At the DFT-LDA level, KAuO2 in C2/m shows a theoretical Eg of 1.20 eV.
At the HSE06 hybrid DFT level, AgGaCl3Br in P1, No. 1 (ε_[100] = +1%, uniaxial) shows a theoretical Eg of 4.66 eV.